Simulation summary

Task: estimate the PBEsol result for the (100) surface plane of Pu$_2$Rh$_2$In intermetallic (space group No. 127) (thickness t = 3.7 Å).
Answer: surface energy σ 1.47 J m-2

Q: What does PET-MAD-S 1.6 (machine-learned potential) give for the (001) surface plane of AgCu intermetallic (space group No. 65) (thickness t = 9.6 Å)?
A: The surface energy σ is 1.37 J m-2.

Q: What does r2SCAN give for the (100) surface plane of barium copper phosphide (BaCu$_8$P$_4$) (space group No. 2) (thickness t = 10.1 Å)?
A: The surface energy σ is 1.04 J m-2.

Q: What does WC give for the (100) surface of TiFePt2 (space group I4/mmm) (3.8 Å film) (remark: doubtful: it includes the strain energy of another functional's geometry)?
A: The surface energy σ is 2.71 J m-2.